DFT results

With r²SCAN, we obtain for bismuth at the coincidence-lattice interface of molybdenum (110) with the aluminum-terminated (0001) face of α-phase Al2O3 (energetically preferred site, 0.77 nm² of interface per solute atom, 11:4 surface cells matched at 7.1°, mismatch strain of 2.4% and -3.9% taken up by Al2O3) (remark: an idealized interface, with no sites tried inside the Al2O3) a shortest Bi-Mo distance from the solute of 2.82 Å, a shortest Bi-Al distance from the solute of 2.99 Å, a shortest Bi-O distance from the solute of 3.40 Å, a net atomic charge of the Bi solute (Bader) of -0.41 e and a Voronoi atomic volume of segregated Bi of 20.2 Å³.